Task: estimate the r2SCAN result for a Ga atom (bonded to 4 O; 3.16 Å from the defect) at an O vacancy (charge +2; the missing O was bonded to 1 In and 2 Ga; nearest metals In at 2.0 Å, Ga at 2.7 Å, Ga at 3.0 Å, Ga at 3.2 Å and Ga at 3.7 Å) in low-density amorphous structure of InGaZnO4 at 4.75 grams per cubic centimetre (remark: not checked against measurements; a learned potential made the glass; includes a lasting rearrangement of the glass; without the cell's charged background, about 0.2 eV higher per unit of positive charge; with the core hole its sign may differ).
Answer: initial-state Ga 1s binding-energy shift (relative to its element's mean in the defect-free film) -0.08 eV and initial-state Ga 1s binding-energy shift (relative to the same atom without the defect) -0.07 eV

Q: What does r2SCAN give for a Ga atom (bonded to 4 O; 3.45 Å from the defect) at an O vacancy holding one H (charge +1; as H on metal; the missing O was bonded to 3 Ga; nearest metals Ga at 1.8 Å, Ga at 1.8 Å, Ga at 2.6 Å, Ga at 3.1 Å and Ga at 3.4 Å) in am-Ga2O3 (remark: not checked against measurements; a learned potential made the glass; without the cell's charged background, about 0.2 eV higher per unit of positive charge; with the core hole its sign may differ)?
A: The initial-state Ga 1s binding-energy shift (relative to its element's mean in the defect-free film) is 0.40 eV and the initial-state Ga 1s binding-energy shift (relative to the same atom without the defect) is 0.09 eV.